First-principles data

PBE predicts that Pb2SeTe (P3m1, #156) (remark: without LO-TO splitting) has a highest-frequency Γ mode without LO–TO splitting of 113 cm-1.